{"formula": "ordered Sc0.25Al0.75N", "sg": "Pm-3m", "xc": "GGA-PBEsol", "K_0 [GPa]": 242}
{"formula": "PtAuSn8", "sg": "C222", "xc": "GGA-PBEsol", "K_0 [GPa]": 66}
{"formula": "BiSb3Se2Te4", "sg": "Pm", "xc": "SevenNet-0 (machine-learned potential)", "K_0 [GPa]": 21}
{"formula": "NaLi3H4", "sg": "Pm-3m", "xc": "r2SCAN+D4", "K_0 [GPa]": 32}
{"formula": "SrPbF4", "sg": "R-3m", "xc": "GGA-PBEsol", "K_0 [GPa]": 75}
{"formula": "InGa4P3As2", "sg": "Cm", "xc": "GGA-PBEsol", "K_0 [GPa]": 74}
{"formula": "GaAl3B2N6", "sg": "Cm", "xc": "GGA-PBE", "K_0 [GPa]": 223}
{"formula": "CdHgZnTe3", "sg": "P3m1", "xc": "Stillinger-Weber (force field)", "K_0 [GPa]": 46}
{"formula": "HfMoN2", "sg": "P-6m2", "xc": "PET-OMAD-S (machine-learned potential)", "K_0 [GPa]": 285}
{"formula": "Si4C2SnGe", "sg": "I-4", "xc": "MACE-MPA-0 (machine-learned potential)", "K_0 [GPa]": 103}
{"formula": "FeNiSe2", "sg": "P-3m1", "xc": "GGA-PBEsol", "K_0 [GPa]": 148}
{"formula": "ordered In0.5Ga0.5Se", "sg": "P-3m1", "xc": "MACE-MPA-0+D3(BJ) (machine-learned potential)", "K_0 [GPa]": 33}